| formula | system | theory | remark | result |
|---|---|---|---|---|
| amorphous SiO2 after drying, with exposed, strained Si and a free OH coverage of 1.4 per nm² | reaction O-H* + SiHCl3 → O-SiHCl2* + HCl, 1.45 nm² cell, gas at 10 Pa | transition-state theory on rev-vdW-DF2//r2SCAN+rVV10 | this method missed its lab check on sticking probabilities; a higher saddle may lie on the way; one patch of a glass that a learned potential made; the slab has a lower form; with estimated vibrations | log10 of the net rate per site in s⁻¹, ignoring competing reactions (150 °C) -6.0; log10 of the net rate per site in s⁻¹, ignoring competing reactions (250 °C) -4.9; log10 of the net rate per site in s⁻¹, ignoring competing reactions (350 °C) -4.2; log10 of the net rate per site in s⁻¹, ignoring competing reactions (450 °C) -3.6 |
| amorphous InGaZnO4 of low density (5.53 g/cm³) | O atom (bonded to 1 Ga and 2 Zn; 2.60 Å from the defect) at interstitial H (charge +1; as a hydroxyl; nearest metals Zn at 2.6 Å, In at 2.7 Å, In at 2.8 Å, Ga at 3.2 Å and Ga at 3.2 Å) | r2SCAN | not checked against measurements; a learned potential made the glass; includes a lasting rearrangement of the glass; without the cell's charged background, about 0.2 eV higher per unit of positive charge; with the core hole its sign may differ | initial-state O 1s binding-energy shift (relative to its element's mean in the defect-free film) 0.54 eV; initial-state O 1s binding-energy shift (relative to the same atom without the defect) -0.32 eV |